Calculated properties

Formula	Symmetry	System	Theory	Remark	Result
PbHfS₃	Pnma	S-site vacancy	the study of a defect in DD-RSH-CAM (with r2SCAN's lattice and size correction)	-	defect's donor level by DD-RSH-CAM, below the conduction-band bottom 0.76 eV; distance of the S vacancy's deepest level from a band edge, by DD-RSH-CAM 0.86 eV
(COS)(CO2)7	R3	N on O's site	the study of a defect in DD-RSH-CAM (in r2SCAN+rVV10's lattice)	-	defect's donor level by DD-RSH-CAM, below the conduction-band bottom 6.62 eV; defect's acceptor level by DD-RSH-CAM, above the valence-band top 4.80 eV; defect's deepest level by DD-RSH-CAM, from the nearer band edge 4.80 eV
Li2Ag8Be5Ge4SiS20	I-4	Ga on Ge's site	the study of a defect in DD-RSH-CAM (with r2SCAN's lattice and size correction)	-	defect's donor level by DD-RSH-CAM, below the conduction-band bottom 3.19 eV; defect's acceptor level by DD-RSH-CAM, above the valence-band top 0.65 eV; defect's deepest level by DD-RSH-CAM, from the nearer band edge 0.65 eV
SrCN₂	Pnnm	N-site vacancy	the study of a defect in DD-RSH-CAM (with r2SCAN's lattice and size correction)	-	defect's donor level by DD-RSH-CAM, below the conduction-band bottom 1.94 eV; defect's acceptor level by DD-RSH-CAM, above the valence-band top 5.55 eV; defect's deepest level by DD-RSH-CAM, from the nearer band edge 1.94 eV
Mg31Zn8RuO40	P4/m	interstitial H	the study of a defect in DD-RSH-CAM (with r2SCAN's lattice and size correction)	-	defect's donor level by DD-RSH-CAM, below the conduction-band bottom 1.95 eV; defect's acceptor level by DD-RSH-CAM, above the valence-band top 3.12 eV; defect's deepest level by DD-RSH-CAM, from the nearer band edge 1.95 eV; formation energy of interstitial H⁺ at the valence-band top, from H2 gas, by DD-RSH-CAM 1.05 eV
ZrOSe	P2₁3	N substitutional on O	the study of a defect in DD-RSH-CAM (with r2SCAN's lattice and size correction)	-	defect's donor level by DD-RSH-CAM, below the conduction-band bottom 2.46 eV; defect's acceptor level by DD-RSH-CAM, above the valence-band top 0.66 eV; defect's deepest level by DD-RSH-CAM, from the nearer band edge 0.66 eV
HfTiO₄	I4₁md	H in an interstitial position	the study of a defect in DD-RSH-CAM (with r2SCAN's lattice and size correction)	-	defect's donor level by DD-RSH-CAM, below the conduction-band bottom 1.63 eV; defect's deepest level by DD-RSH-CAM, from the nearer band edge 1.63 eV; formation energy of interstitial H⁺ at the valence-band top, from H2 gas, by DD-RSH-CAM -2.96 eV
LiAgGa2O4	P-3m1	Zn on Ga's site	the study of a defect in DD-RSH-CAM (on r2SCAN's structures)	-	defect's donor level by DD-RSH-CAM, below the conduction-band bottom 3.74 eV; defect's acceptor level by DD-RSH-CAM, above the valence-band top 0.47 eV; defect's deepest level by DD-RSH-CAM, from the nearer band edge 0.47 eV
ZnGa₂SnN₄	Pmn2₁	N-site vacancy	a hydrogen-like model (on r2SCAN+rVV10's band mass)	a hydrogen-like estimate	defect's donor level by DD-RSH-CAM, below the conduction-band bottom 0.02 eV; distance of the anion vacancy's deepest level from a band edge, by DD-RSH-CAM 0.02 eV
BeTe	F4̄3m	H in an interstitial position	the study of a defect in DD-RSH-CAM (with r2SCAN+rVV10's lattice and size correction)	-	defect's donor level by DD-RSH-CAM, below the conduction-band bottom 1.86 eV; defect's acceptor level by DD-RSH-CAM, above the valence-band top 1.05 eV; defect's deepest level by DD-RSH-CAM, from the nearer band edge 1.05 eV; formation energy of interstitial H⁺ at the valence-band top, from H2 gas, by DD-RSH-CAM 1.40 eV
Li₃Al₂SbTe₂Br₂	I4̄m2	Br-site vacancy	a hydrogen-like model (on r2SCAN+rVV10's band mass)	a hydrogen-like estimate	defect's donor level by DD-RSH-CAM, below the conduction-band bottom 0.09 eV; distance of the anion vacancy's deepest level from a band edge, by DD-RSH-CAM 0.09 eV
LiCuI₂	I4̄2d	Te substitutional on I	the study of a defect in DD-RSH-CAM (with r2SCAN's lattice and size correction)	-	defect's donor level by DD-RSH-CAM, below the conduction-band bottom 4.09 eV; defect's acceptor level by DD-RSH-CAM, above the valence-band top 2.04 eV; defect's deepest level by DD-RSH-CAM, from the nearer band edge 2.04 eV
BaSi₃O₇	Ama2	H in an interstitial position	the study of a defect in DD-RSH-CAM (with r2SCAN's lattice and size correction)	-	defect's donor level by DD-RSH-CAM, below the conduction-band bottom 2.81 eV; defect's acceptor level by DD-RSH-CAM, above the valence-band top 6.59 eV; defect's deepest level by DD-RSH-CAM, from the nearer band edge 2.81 eV; formation energy of interstitial H⁺ at the valence-band top, from H2 gas, by DD-RSH-CAM -4.58 eV
Be₂SeS	I4̄2d	P substitutional on S	the study of a defect in DD-RSH-CAM (with r2SCAN's lattice and size correction)	-	defect's donor level by DD-RSH-CAM, below the conduction-band bottom 3.66 eV; defect's acceptor level by DD-RSH-CAM, above the valence-band top 1.36 eV; defect's deepest level by DD-RSH-CAM, from the nearer band edge 1.36 eV